First-principles data

We ran r2SCAN+rVV10 on Ba<sub>2</sub>(C<sub>2</sub>O<sub>4</sub>)<sub>2</sub>·7H<sub>2</sub>O (#15) and found that its rigid-layer exfoliation energy is 178.4 meV Å⁻², its stacking period per layer in the parent crystal is 6.84 Å and its shortest interlayer contact is 1.71 Å.
When CaZn(TeO<sub>3</sub>)<sub>2</sub> (#15) is calculated with r2SCAN+rVV10, the rigid-layer exfoliation energy is 26.8 meV Å⁻², the stacking period per layer in the parent crystal is 6.82 Å and the shortest interlayer contact is 2.79 Å.
We ran r2SCAN+rVV10 on Li(XeF<sub>2</sub>)<sub>3</sub>(AsF<sub>6</sub>) (#4) and found that its rigid-layer exfoliation energy is 65.4 meV Å⁻², its stacking period per layer in the parent crystal is 6.49 Å and its shortest interlayer contact is 2.97 Å.
We ran r2SCAN+rVV10 on Na<sub>3</sub>NpO<sub>4</sub>(OH)<sub>2</sub>·6H<sub>2</sub>O (#15) and found that its rigid-layer exfoliation energy is 52.2 meV Å⁻², its stacking period per layer in the parent crystal is 5.03 Å and its shortest interlayer contact is 1.77 Å.